First-principles data

At the r2SCAN with independent particles and HSE06's gap level, SrHg(SCN)₄ (space group I222, no. 23) (gap: HSE06, wavelength: 589, thickness: 500) shows a high-frequency dielectric constant ε∞ in the independent-particle approximation of 3.73.
At the an independent-particle absorption spectrum (r2SCAN+rVV10, shifted to HSE06's gap) level, BaSe₂ (space group C2/c, no. 15) shows a high-frequency dielectric constant ε∞ in the independent-particle approximation of 6.30, a static birefringence Δn (IPA) of 0.843, a zero-frequency IPA refractive index n(0) of 2.51, a variation of the optical absorption onset with polarisation of 0.21 eV and a calculated energy of the absorption threshold above the fundamental gap of 0.33 eV.
According to r2SCAN+rVV10 with independent particles and HSE06's gap, SiBr₂Cl₄ (space group P1, no. 1) (gap: HSE06, wavelength: 360, thickness: 500) has a high-frequency dielectric constant ε∞ in the independent-particle approximation of 3.66.
At the r2SCAN with independent particles and HSE06's gap level, RbNbSeS2 (space group Cmc21) (gap: HSE06, wavelength: 589, thickness: 500) shows a high-frequency dielectric constant ε∞ in the independent-particle approximation of 7.58.
At the r2SCAN with independent particles and HSE06's gap level, Ba₈Ti₃SiS₁₆ (space group Cm, no. 8) shows a high-frequency dielectric constant ε∞ in the independent-particle approximation of 4.91, a νd of 13.8, a variation of the optical absorption onset with polarisation of 0.23 eV and an optical absorption coefficient α at 589 nm of 0.00 per μm.
At the r2SCAN+rVV10 with independent particles and HSE06's gap level, As₂Se₃ (space group R3̄m, no. 166) shows a high-frequency dielectric constant ε∞ in the independent-particle approximation of 28.80, a variation of the optical absorption onset with polarisation of 0.04 eV and an optical absorption coefficient α at 589 nm of 71.35 per μm. In the lab, As2Se3 (phase not stated) shows an electronic permittivity of 8.8 (along c, 300 K).
According to r2SCAN+rVV10 with independent particles and HSE06's gap, Cs₂AgI₅ (space group Pm, no. 6) has a high-frequency dielectric constant ε∞ in the independent-particle approximation of 5.69, a variation of the optical absorption onset with polarisation of 1.79 eV, a photovoltaic efficiency limit for an absorber thickness of 500 nm of 22.4 % and an optical absorption coefficient α at 589 nm of 44.49 per μm.
At the r2SCAN+rVV10 with independent particles and HSE06's gap level, Zn₂InGe₂As₅ (space group C222₁, no. 20) shows a high-frequency dielectric constant ε∞ in the independent-particle approximation of 12.20, a variation of the optical absorption onset with polarisation of 0.04 eV, a photovoltaic efficiency limit for an absorber thickness of 100 nm of 17.9 % and an optical absorption coefficient α at 589 nm of 15.49 per μm.
According to r2SCAN+D4 with independent particles and r2SCAN+D4's gap, orthorhombic ZnCl₂ has a high-frequency dielectric constant ε∞ in the independent-particle approximation of 3.19, a νd of 33.1 and a variation of the optical absorption onset with polarisation of 0.06 eV.
At the r2SCAN+rVV10 with independent particles and HSE06's gap level, delafossite CuGaO₂ (space group R3̄m, no. 166) shows a high-frequency dielectric constant ε∞ in the independent-particle approximation of 4.59, a variation of the optical absorption onset with polarisation of 0.05 eV, a photovoltaic efficiency limit for an absorber thickness of 500 nm of 0.0 % and an optical absorption coefficient α at 589 nm of 0.00 per μm.
At the r2SCAN+rVV10 with independent particles and r2SCAN+rVV10's gap level, BaCaSn (space group Pnma, no. 62) (gap: own, wavelength: 589, thickness: 500) shows a high-frequency dielectric constant ε∞ in the independent-particle approximation of 15.27.
At the r2SCAN+rVV10 with independent particles and r2SCAN+rVV10's gap level, zinc-blende AlSb shows a high-frequency dielectric constant ε∞ in the independent-particle approximation of 10.50 and a variation of the optical absorption onset with polarisation of 0.00 eV. Experiment gives it an electronic permittivity of 10.2 (cubic).
According to r2SCAN+rVV10 with independent particles and HSE06's gap, Rb6Zn2O5 (space group C2/m) has a high-frequency dielectric constant ε∞ in the independent-particle approximation of 3.06, a νd of 15.4, a variation of the optical absorption onset with polarisation of 0.75 eV, a photovoltaic efficiency limit for an absorber thickness of 500 nm of 4.1 % and an optical absorption coefficient α at 589 nm of 0.00 per μm.
According to r2SCAN with independent particles and HSE06's gap, RbCu₂TaS₄ (space group Ama2, no. 40) has a high-frequency dielectric constant ε∞ in the independent-particle approximation of 5.13, a νd of 11.7, a variation of the optical absorption onset with polarisation of 0.16 eV, a photovoltaic efficiency limit for an absorber thickness of 500 nm of 2.2 % and an optical absorption coefficient α at 589 nm of 0.00 per μm.
At the PBE with independent particles and HSE06's gap level, HoBiCd₂O₆ (space group R3, no. 146) (gap: HSE06, wavelength: 589, thickness: 500) shows a high-frequency dielectric constant ε∞ in the independent-particle approximation of 4.67.
According to r2SCAN with independent particles and HSE06's gap, CsMoAsO₆ (space group Pnma, no. 62) has a high-frequency dielectric constant ε∞ in the independent-particle approximation of 4.79, a νd of 14.0, a variation of the optical absorption onset with polarisation of 0.15 eV, a photovoltaic efficiency limit for an absorber thickness of 500 nm of 1.2 % and an optical absorption coefficient α at 589 nm of 0.00 per μm.
At the r2SCAN+rVV10 with independent particles and r2SCAN+rVV10's gap level, Ga₂TeSe₂ (space group Cc, no. 9) shows a high-frequency dielectric constant ε∞ in the independent-particle approximation of 8.48 and a variation of the optical absorption onset with polarisation of 0.15 eV.
At the an independent-particle absorption spectrum (r2SCAN, shifted to HSE06's gap) level, monoclinic GaAlO₃ (space group C2/m, no. 12) shows a high-frequency dielectric constant ε∞ in the independent-particle approximation of 3.13, a static birefringence Δn (IPA) of 0.024, a zero-frequency IPA refractive index n(0) of 1.77, an optical birefringence at λ = 589 nm (provided ħω is below the direct bandgap) of 0.027, a refractive index n at 589 nm (below the direct band gap) of 1.79 and a variation of the optical absorption onset with polarisation of 0.68 eV.
At the r2SCAN+rVV10 with independent particles and HSE06's gap level, Sc₂MoO₆ (space group P3̄1m, no. 162) shows a high-frequency dielectric constant ε∞ in the independent-particle approximation of 6.16, a νd of 9.9, a variation of the optical absorption onset with polarisation of 0.51 eV, a photovoltaic efficiency limit for an absorber thickness of 500 nm of 4.2 % and an optical absorption coefficient α at 589 nm of 0.00 per μm.
At the an independent-particle absorption spectrum (r2SCAN, shifted to HSE06's gap) level, HgF (space group I4/mmm, no. 139) shows a high-frequency dielectric constant ε∞ in the independent-particle approximation of 4.38 and a calculated energy of the absorption threshold above the fundamental gap of 1.18 eV.
At the r2SCAN with independent particles and HSE06's gap level, KY(TeO₃)₂ (space group Pnma, no. 62) shows a high-frequency dielectric constant ε∞ in the independent-particle approximation of 3.46, a νd of 28.4, a variation of the optical absorption onset with polarisation of 0.32 eV and an optical absorption coefficient α at 589 nm of 0.00 per μm.
At the an independent-particle absorption spectrum (r2SCAN+D3, shifted to HSE06's gap) level, SrAlSiH (space group P3̄m1, no. 164) shows a high-frequency dielectric constant ε∞ in the independent-particle approximation of 12.16, an optical absorption coefficient α at 1310 nm of 3.52 per μm, a variation of the optical absorption onset with polarisation of 0.01 eV and a calculated energy of the absorption threshold above the fundamental gap of 0.14 eV.
According to r2SCAN with independent particles and r2SCAN's gap, Ce₄N₄Te₃ (space group Amm2, no. 38) has a high-frequency dielectric constant ε∞ in the independent-particle approximation of 31.87 and a variation of the optical absorption onset with polarisation of 0.12 eV.
According to r2SCAN with independent particles and HSE06's gap, K4TaSe4F (space group P-43m) has a high-frequency dielectric constant ε∞ in the independent-particle approximation of 3.81, a νd of 9.9, a variation of the optical absorption onset with polarisation of 0.00 eV and an optical absorption coefficient α at 589 nm of 0.00 per μm.
At the an independent-particle absorption spectrum (r2SCAN+rVV10, shifted to HSE06's gap) level, LiYSe₂ (space group R3̄m, no. 166) shows a high-frequency dielectric constant ε∞ in the independent-particle approximation of 6.04, a static birefringence Δn (IPA) of 0.090, a zero-frequency IPA refractive index n(0) of 2.46, a variation of the optical absorption onset with polarisation of 0.00 eV and a calculated energy of the absorption threshold above the fundamental gap of 1.30 eV.
According to r2SCAN+rVV10 with independent particles and r2SCAN+rVV10's gap, NaMgAs (space group P4/nmm) has a high-frequency dielectric constant ε∞ in the independent-particle approximation of 7.32 and a variation of the optical absorption onset with polarisation of 0.44 eV.
According to an independent-particle absorption spectrum (r2SCAN, shifted to HSE06's gap), GaSi₂P (space group R3m, no. 160) has a high-frequency dielectric constant ε∞ in the independent-particle approximation of 10.17, a static birefringence Δn (IPA) of 0.075, a zero-frequency IPA refractive index n(0) of 3.19, a variation of the optical absorption onset with polarisation of 0.37 eV and a calculated energy of the absorption threshold above the fundamental gap of 1.12 eV.
At the an independent-particle absorption spectrum (r2SCAN+rVV10, shifted to HSE06's gap) level, Li₃VS₄ (space group I4̄2m, no. 121) shows a high-frequency dielectric constant ε∞ in the independent-particle approximation of 5.48, a static birefringence Δn (IPA) of 0.001, a zero-frequency IPA refractive index n(0) of 2.34, a νd of 5.2, a variation of the optical absorption onset with polarisation of 0.02 eV and a calculated energy of the absorption threshold above the fundamental gap of 0.18 eV.
According to r2SCAN with independent particles and HSE06's gap, Zn₂GeSe₂S₂ (space group Fmm2, no. 42) has a high-frequency dielectric constant ε∞ in the independent-particle approximation of 6.00, a νd of 12.0, a variation of the optical absorption onset with polarisation of 0.05 eV, a photovoltaic efficiency limit for an absorber thickness of 500 nm of 3.5 % and an optical absorption coefficient α at 589 nm of 0.00 per μm.
According to r2SCAN+rVV10 with independent particles and HSE06's gap, TcOF₅ (space group Pna2₁, no. 33) has a high-frequency dielectric constant ε∞ in the independent-particle approximation of 3.86, a νd of 15.7, a variation of the optical absorption onset with polarisation of 0.03 eV and an optical absorption coefficient α at 589 nm of 0.00 per μm.
According to r2SCAN+rVV10 with independent particles and r2SCAN+rVV10's gap, ordered In₀.₂Al₀.₈Sb (space group Imm2, no. 44) has a high-frequency dielectric constant ε∞ in the independent-particle approximation of 11.15 and a variation of the optical absorption onset with polarisation of 0.11 eV.
According to r2SCAN+rVV10 with independent particles and HSE06's gap, Ca₄SbCl₅ (space group C2/m, no. 12) has a high-frequency dielectric constant ε∞ in the independent-particle approximation of 3.95, a variation of the optical absorption onset with polarisation of 1.48 eV, a photovoltaic efficiency limit for an absorber thickness of 500 nm of 23.6 % and an optical absorption coefficient α at 589 nm of 4.85 per μm.